DFT results

With r²SCAN+D3(BJ), we obtain for a 2D sheet of copper(II) sulfate [P21/m] (3 layers) (remark: not the ground state) a largest spin moment on one atom of 0.671 μB.

With HSE06, we obtain for the (100) surface of sodium nickel oxide [Pmmn] (5.6 Å film) a largest spin moment on one atom of 1.603 μB.

With r²SCAN+rVV10, we obtain for the (100) surface of CdNiF4 [Cmmm] (10.4 Å film) a largest spin moment on one atom of 1.763 μB.

With PBEsol+SOC, we obtain for ytterbium chromite [Pnma] (remark: 4f moments left out) a largest spin moment on one atom of 2.730 μB and a largest orbital moment on one atom, in size of 0.028 μB. Experiment gives it an ordered moment of 2.8 μB (orthorhombic perovskite, for Cr, neutron diffraction).

With LAK, we obtain for a Rb-on-Sr substitution in SrH4N2 [Fddd] (1 in 4) a largest spin moment on one atom of 0.122 μB.

With mBJ, we obtain for Li2MnF5 [C2/c] a largest spin moment on one atom of 3.635 μB.

With PBEsol, we obtain for a Sc-on-Nb substitution in rhombohedral potassium niobate [R3m] (1 in 7) a largest spin moment on one atom of 0.103 μB.

With r²SCAN+D3(BJ)-ATM, we obtain for an As-on-S substitution (site 4 of 4) in RbSbS2 [P-1] (1 in 16) (remark: doubtful: the result may have an error that comes from the set-up or the analysis) a largest spin moment on one atom of 0.436 μB.

With LDA, we obtain for a Cu-on-Al substitution (13-fold site) in Fe3Al2Si3 [P-1] (1 in 8) a largest spin moment on one atom of 0.000 μB.

With HSE06, we obtain for K2MoOF5 [I4mm] a largest spin moment on one atom of 0.905 μB.

Calculations on VPt2S3Se3 [Cm] with TASK yield a largest spin moment on one atom of 1.587 μB.

With r²SCAN+rVV10, we obtain for the (100) surface of ScInCrF6 [C2] (11.6 Å film) a largest spin moment on one atom of 3.240 μB.